Computed values

| Formula | Space group | Functional | Partial birefringence nγ − nβ |
|---|---|---|---|
| LuOI | P4/nmm | derived from perturbation theory for the dielectric response (r²SCAN) | 0.000 |